Simulation summary

## stannite CdCu2SiTe4 (I-42m, #121)
r²SCAN results
crystal density: 5.77 g cm⁻³
decomposition energy (negative if stable): 10 meV/atom
crystal binding energy relative to isolated atoms: 3.06 eV/atom
lab value: density = 5.8811 g/cm³ (tetragonal, calculated from X-ray cell)

## tetragonal Sn3Ge (I-42d, #122), temperature: 300, bands: hse06, doping: 20
Boltzmann transport with scattering in proportion to the density of states (r2SCAN's bands fitted to HSE06's, with spin-orbit coupling) results
Seebeck coefficient α with DOS-proportional scattering at an n-type carrier density of 10²⁰ cm⁻³ and 300 K: -32 μV K⁻¹
p-type Seebeck coefficient S (10²⁰ cm⁻³, 300 K, DOS-proportional scattering): 25 μV K⁻¹

## hexagonal HfTeSe (P63mc, #186)
HSE06 results
calculated smallest direct gap: 1.32 eV

## tetragonal Ti2BeB2O8 (I-42m, #121)
r2SCAN+U results
shear elastic modulus: 127 GPa
Young's modulus E: 323 GPa

## Pt2BeGa2 (P-3m1), (10-10) surface
PBEsol results
surface energy γ: 1.39 J m-2

## monoclinic ScSbO4 (P2/c, #13)
r²SCAN results
max. principal κ_L (300 K, BTE, r2SCAN): 18.07 W/m-K
ratio of lattice thermal conductivity to coefficient of linear thermal expansion at room temperature (r2SCAN): 3.55 MW/m

## BaPbNbVO6 (F-43m)
r²SCAN results
maximum local magnetic moment: 1.40 Bohr magnetons
saturation magnetisation μ_0M_s: 0.00 T
absolute spin polarisation at the Fermi level: 0.00 %
lowest energy among non-FM spin configurations, referenced to FM: -35 meV per magnetic atom

## B2 CoAl (Pm-3m), (211) surface
r²SCAN results
workfunction: 4.57 eV

## rhombohedral MgTl2Te2 (R-3m, #166)
rev-vdW-DF2 results
crystal density: 7.08 g cm⁻³
decomposition energy (negative if stable): 52 meV/atom
density of states at the Fermi energy: 0.07 per eV per atom

## monoclinic BeHg2Te3 (Cc, #9), temperature: 300
r2SCAN+rVV10 results
lattice contribution to the c-axis thermal conductivity at room temperature from Boltzmann transport theory at the r2SCAN level: 0.74 W/m-K

## monoclinic MoWNbGaZnO8 (Cc, #9)
r²SCAN results
volume: 11.0 Å3/atom

## Mo2OsAl4B2 (Cmmm)
r²SCAN results
volume: 12.3 Å3/atom

## Mg5Sn3(CN2)2N6 (R-3m)
PBEsol results
enthalpy of formation: -0.49 eV/atom

## Ca2PtInGaAs3 (P3m1)
PBEsol results
300 K nanowire resistivity for a square cross section 8 nm on a side: 151.5 uOhm cm

## orthorhombic Al2NiO4 (Imma, #74), temperature: 300
Boltzmann equation in PET-OMat, on a structure that the potential relaxed and DFT didn't results
avg. phonon linewidth/frequency (300 K, BTE, ML potential): 0.70 %
relative weight of the Wigner coherence term in κ_lat at room temperature (BTE with an ML interatomic potential): 2.00 %
proportion of heat-carrying phonon scattering due to 4-phonon interactions at room temperature (Peierls-Boltzmann equation, machine-learning force field): 3.0 %
phonon mean free path at 50% cumulative lattice thermal conductivity at room temperature (BTE, machine-learning potential): 124.0 nm

## gamma-WSr3O6
r2SCANh results
calculated smallest direct gap: 4.42 eV
crystal density: 6.33 g cm⁻³
decomposition energy (negative if stable): -33 meV/atom